First-principles data

| crystal | symmetry | theory | remark | bulk over shear modulus | longitudinal sound speed [km/s] | transverse sound speed [km/s] | mean sound speed [km/s] | Debye temperature [K] | minimum lattice thermal conductivity [W/(m K)] |
|---|---|---|---|---|---|---|---|---|---|
| Y₆Sb₅Te | #12 | r2SCAN+rVV10 | metallic, and in good metals electrons carry most of the heat | 1.57 | 4.54 | 2.66 | 2.95 | 285 | 0.58 |
| Ba₂SrAu₂ | #127 | r²SCAN | metallic, and in good metals electrons carry most of the heat | 2.46 | 2.46 | 1.26 | 1.41 | 127 | 0.25 |
| MnPa4O10 | I4/m | r²SCAN | metallic, and in good metals electrons carry most of the heat | 2.55 | 5.54 | 2.81 | 3.15 | 399 | 1.1 |
| Ti2FePt2CuAl2 | P-4m2 | r²SCAN | metallic, and in good metals electrons carry most of the heat | 2.72 | 5.24 | 2.60 | 2.92 | 359 | 0.99 |
| BaLa2Pt9 | R-3m | r²SCAN | metallic, and in good metals electrons carry most of the heat | 2.96 | 3.88 | 1.87 | 2.10 | 232 | 0.58 |
| V6CoPt | Pm-3 | r²SCAN | metallic, and in good metals electrons carry most of the heat | 1.95 | 6.50 | 3.58 | 3.99 | 505 | 1.4 |
| Yb(CH₃ON)₂(HCO₂)₃ | #5 | r²SCAN | - | 2.44 | 4.74 | 2.44 | 2.74 | 382 | 1.2 |
| ZnInGaTe2Se2 | P1 | r2SCAN+rVV10 | - | 1.80 | 3.42 | 1.93 | 2.15 | 209 | 0.43 |
| C3H5N4NaO6 | P21/c | r2SCAN+rVV10 | - | 2.32 | 4.11 | 2.15 | 2.40 | 336 | 1.0 |
| ScIr₂Ga₂ | #127 | r²SCAN | metallic, and in good metals electrons carry most of the heat | 4.54 | 4.48 | 1.85 | 2.09 | 251 | 0.74 |
| BaScPuO₆ | #163 | r²SCAN | - | 2.54 | 4.63 | 2.35 | 2.63 | 307 | 0.80 |
| BaIr₂Zn | #160 | r²SCAN | metallic, and in good metals electrons carry most of the heat | 2.70 | 3.64 | 1.81 | 2.03 | 211 | 0.49 |
| Y₃Ni₄In₂ | #12 | r²SCAN | metallic, and in good metals electrons carry most of the heat | 2.78 | 4.43 | 2.19 | 2.45 | 272 | 0.68 |
| Y₂NiGa | #11 | r²SCAN | metallic, and in good metals electrons carry most of the heat | 2.72 | 4.24 | 2.11 | 2.36 | 252 | 0.60 |
| CoTi₃S₆ | #163 | r²SCAN | metallic, and in good metals electrons carry most of the heat | 1.30 | 6.13 | 3.78 | 4.17 | 481 | 1.1 |
| GeAs₂ | #55 | r2SCAN+rVV10 | - | 1.52 | 3.17 | 1.87 | 2.08 | 214 | 0.46 |